Simulation summary

formula & space group & functional & small-sphere absorption in water over the 400–700 nm range [μm²/μm³] & small-sphere absorption in water over the 700–1350 nm range [μm²/μm³] \\
\hline
MgNi4P2 & P42/mnm & DFT (r2SCAN) & 22 & 4.7 \\
Y8PtSe3S4 & R-3m & DFT (r2SCAN) & 34 & 10 \\
Sr$_{2}$PdZn$_{2}$ & Amm2, No. 38 & DFT (r2SCAN) & 32 & 7.2 \\
Y$_{4}$AlGe$_{4}$ & C2/m, No. 12 & DFT (r2SCAN) & 13 & 6.4 \\
Sc$_{4}$Bi$_{2}$N & I4/mmm, No. 139 & DFT (r2SCAN) & 13 & 11 \\
HfCuGaGe & P4/nmm, No. 129 & DFT (r2SCAN) & 16 & 6.0 \\
Hf$_{8}$C$_{3}$N$_{3}$S$_{2}$ & P-3m1, No. 164 & DFT (r2SCAN) & 24 & 4.0 \\
Pd$_{2}$CuGe$_{4}$ & R-3m, No. 166 & DFT (r2SCAN) & 14 & 3.4 \\
La$_{2}$Zn$_{7}$Al & P-4m2, No. 115 & DFT (r2SCAN) & 19 & 6.3 \\
Ni3Sn-type La$_{3}$Al & - & DFT (r2SCAN) & 14 & 3.7 \\
Hf$_{6}$RhIr$_{5}$ & C2/m, No. 12 & DFT (r2SCAN) & 13 & 4.8 \\
Au6ZnBi & P4/mmm & DFT (r2SCAN) & 19 & 3.0 \\